{"compound": "Ca4PbGeO8", "space_group": "Cmmm", "method": "r2SCAN", "remark": "doubtful: the cell and its end members may not have kept one structure", "energy of mixing from Ca2GeO4 and Ca2PbO4 in the I4/mmm structure [meV/atom]": 13.57}